Simulation summary

crystal	case	method	remark	d_min(Si–F) [angstrom]	longest Si–F bond [angstrom]	interatomic distance of the Si-O bond (adsorbate to substrate) [angstrom]	vertical position with respect to the top non-H surface atom prior to adsorption [angstrom]
clean α-Al2O3(0001)	Si atom (bonded to 2 F, and to O of the surface) of intact adsorbed SiF2, coverage 0.73 per nm²	r2SCAN+rVV10	partly dissociated, with a bond stretched by over 18%; at best metastable, as a reacted form is lower	1.61	1.89	1.77	1.7